| formula | theory | remark | length of the breaking Ru-C bond in the transition state [Å] | C···O distance in the TS geometry (bond making) [Å] | ν_imag of the transition state (magnitude, slab frozen) [1/cm] | net adsorbate charge at the transition state from Bader analysis [e] | zero-point vibrational energy correction to the forward reaction barrier [eV] |
|---|---|---|---|---|---|---|---|
| the reaction Ru(C2H5)Cp(CO)2* + O* → Ru(C2H5)Cp(CO)* + CO2* on Ru(0001) | rev-vdW-DF2 | the saddle is only one stage's, and another may be higher; DFT didn't follow the whole path | 2.02 | 1.69 | 450 | -1.34 | -0.01 |